hybrid DFT (HSE06) gives Li6Al3TaF20 (lithium aluminum tantalum fluoride) (space group Cmm2, #35) a calculated minimum direct energy gap of 4.02 eV.
DFT (r2SCAN) gives In3Al2N5 (indium aluminum nitride) (space group P2_1, #4) a calculated minimum direct energy gap of 1.59 eV. In the lab, Al0.40In0.60N (alloy, P63mc) shows an optical gap of 2.3 eV (film, 298 K, apparent gap, high residual carrier concentration, optical transmittance).